According to r2SCAN meta-GGA, a 2D slab of TiSe2 has a unit cell dimension a of 3.559 angstrom, an average nearest-neighbor distance ⟨dNN⟩ of 2.556 angstrom and a separation of the outermost nuclei along the surface normal of 3.042 angstrom.

According to DFT (PBEsol), La2NiZnSb4 (space group P-4m2, no. 115) (under 8 GPa pressure) has a unit cell dimension a of 4.225 angstrom, a c-axis length of 9.855 angstrom, a ρ of 8.390 g/cm3, an average nearest-neighbor distance ⟨dNN⟩ of 2.834 angstrom, a shortest Sb–neighbor distance in the first coordination shell of 2.611 angstrom and a maximum distance from Sb to its first-shell neighbors of 3.251 angstrom.